DFT results

Compound  System  Functional  Remark  Result
adsorbate-free β-Si3N4(0001)  Cl atom (bonded to Si; Cl-Si 2.20 Å) of intact adsorbed Si2Cl6, coverage 0.67 per nm²  r²SCAN on r²SCAN+rVV10 geometries  the surface is metastable, as it has a lower form; partly dissociated, with a bond stretched by over 18%; at best metastable, as a reacted form is lower  Bader charge on Cl in the ground state -0.73 e; Bader charge on core-ionised Cl, counting the hole's positive charge 0.00 e; core-hole-induced increase in the adsorbate's Bader electron count (overestimates CT) 0.21
clean α-Al2O3(0001) surface  Cl atom (in Cl3Si; bonded to Si, and to Al of the surface; one of 2 alike) of the adsorbed product of the step SiCl3* → SiCl2* + Cl* (earlier: Si2Cl6 dissociates at its bond to SiCl3; SiCl3 = trichlorosilyl), coverage 0.73 per nm²  r²SCAN on r²SCAN+rVV10 geometries  the product may have lower forms  Bader charge on Cl in the ground state -0.75 e; Bader charge on core-ionised Cl, counting the hole's positive charge -0.02 e; core-hole-induced increase in the adsorbate's Bader electron count (overestimates CT) 0.14; range of initial-state Cl 2p3/2 core-level shifts among like atoms (max − min) 0.16 eV